## Rh3Sb4Th3 [No. 220]
r²SCAN results
density: 10.45 g/cm³
energy above competing phases: 14 meV/atom
cohesive energy: 5.50 eV/atom
states at Fermi level: 0.98 per eV per atom